Calculated properties

r²SCAN+rVV10 run on As₄Te₃Se₃ [Cm, no. 8] finished: net magnetization = 0.00 μB per atom
r²SCAN+rVV10 run on (0001)-oriented Y₂N surface [R3̄m, no. 166] finished: surface energy σ = 1.09 J/m²
r²SCAN+rVV10 run on Ag16Sn7MoTe16Se8 [Pm], no spin finished: cell volume per atom = 30.7 Å3/atom
r2SCAN meta-GGA run on Bi5Ru2O12 [C2/m] finished: net magnetization = 0.00 μB per atom
r²SCAN+rVV10 run on NdGaTe2 [Cmcm], (010) surface finished: workfunction = 4.44 eV
r2SCAN meta-GGA run on Zr₃₅Ti₃₆FeAl₃₆ [R3̄m, no. 166] finished: computed energy gap = 0.00 eV
r2SCAN meta-GGA run on Zr9O2N4 [P-3c1], (01-14) surface finished: surface energy σ = 2.12 J/m²
r2SCAN meta-GGA run on Cu₃PSe₃S [Cm, no. 8] finished: computed energy gap = 0.43 eV
r²SCAN+rVV10 run on InNb₂S₄ [Imm2, no. 44] finished: cell volume per atom = 21.8 Å3/atom
r²SCAN+rVV10 run on (101)-oriented Ga₅As₃Te₃ surface [Cm, no. 8] finished: surface energy σ = 0.65 J/m²
RPBE run on (110)-oriented Au₂ZnAl surface [P4mm, no. 99] finished: ΔE_H (RPBE) = 0.32 eV, ΔE_O (RPBE) = 0.50 eV, RPBE adsorption energy difference E_ads(H) − E_ads(O) = -0.18 eV
r²SCAN+rVV10 run on BeP2 [C2/c] finished: energy separation to the next conduction band at the CBM = 0.79 eV, minimum splitting between the top two valence bands near the VBM = 0.00 eV, effective hole mass mh* along the direction of smallest mass = 0.36 mₑ, mh* along the heaviest direction = 0.43 mₑ, abs(Ev↑ − Ev↓) = 0.00 eV, energy separation between the highest and second-highest valence bands at the VBM k-point = 0.00 eV